Computed values

## trigonal ordered Mg2Sn0.5Si0.5O4 (P3m1, #156)
r2SCAN results
minimum optical phonon frequency ω_min at the Γ point (imaginary modes negative): 103.2 cm^-1
Tr(κL)/3 at room temperature: 3.018 W m-1 K-1
κph(300 K) perpendicular to the c axis: 2.715 W m-1 K-1
lattice thermal conductivity in the c direction at room temperature: 3.625 W m-1 K-1
mean phonon thermal conductivity κph at room temperature, excluding phonon-isotope scattering: 3.041 W m-1 K-1

## Al2Sc2Zr (I4/mmm)
AM05 results
D(E) averaged from about 0.2 eV below to about 0.2 eV above EF: 0.941 states/eV per atom

## tetragonal ZrTiRh (P4/nmm, #129)
PBEsol results
average volume per atom: 16.8 Å^3/atom

## B19 NbPt
PBEsol+DMFT results
maximum long-time d-shell magnetic moment in the paramagnetic phase: 0.176 μ_B
maximum instantaneous local moment of a d shell: 1.744 μ_B
quasiparticle mass enhancement: 1.127

## tetragonal Ti2WCu (P4/mmm, #123)
PBEsol+DMFT results
maximum long-time d-shell magnetic moment in the paramagnetic phase: 0.107 μ_B
maximum instantaneous local moment of a d shell: 1.622 μ_B
quasiparticle mass enhancement: 1.102

## cubic FeIr7 (Fm-3m, #225)
SevenNet-l3i5 (machine-learned potential) results
remark: not the ground state
bulk modulus B0: 321 GPa

## Mg3ZnO4 (P-6m2), +1.5% biaxial strain in the (0001) plane
LDA results
ΔE vs. the undeformed cell: 3.931 meV atom⁻¹
mean biaxial stress (tension positive): 3.771 GPa

## orthorhombic HfPdSn (Cmcm, #63)
LDA results
calculated bandgap energy: 0.00 eV

## ZrZnGa (C2/m), on the lattice of ZrAuGa
BEEF-vdW results
D(E) averaged from about 0.2 eV below to about 0.2 eV above EF: 0.402 states/eV per atom

## YLu2F3Br6 (C2/m), +0.5% uniaxial strain along [001]
optB88-vdW results
ΔE vs. the undeformed cell: 0.076 meV atom⁻¹
axial stress under uniaxial loading (tensile positive): 0.179 GPa

## tetragonal ScBiS (P4/nmm, #129)
PET-OMat-S (machine-learned potential) results
E_f: -0.88 eV per atom

## trigonal Zr5VC6 (P-3m1, #164), on the lattice of Ta5VC6
LDA results
calculated bandgap energy: 0.00 eV

## cubic SrCaAgSb (F-43m, #216)
AM05 results
E_f: -0.65 eV per atom

## cubic SnPtGe (F-43m, #216), on the lattice of SnCoGe
HSE06 results
D(E) averaged from about 0.2 eV below to about 0.2 eV above EF: 0.280 states/eV per atom
mean Fermi velocity ⟨vF⟩: 8.316 10⁵ m/s

## SrAl2TeSe3 (Aem2)
PBEsol results
calculated density: 4.367 g/cm^3
average nearest-neighbor distance: 2.556 Å
lattice parameter along the a axis: 6.295 Å
b: 10.99 Å
unit-cell parameter c: 11.12 Å
mean Te–neighbor distance (2 nearest neighbors): 2.617 Å

## rhombohedral LaPt4Al3 (R-3m, #166), +1.5% biaxial strain in the (11-20) plane
PET-OMat-S (machine-learned potential) results
ΔE vs. the undeformed cell: 4.618 meV atom⁻¹
mean biaxial stress (tension positive): 2.654 GPa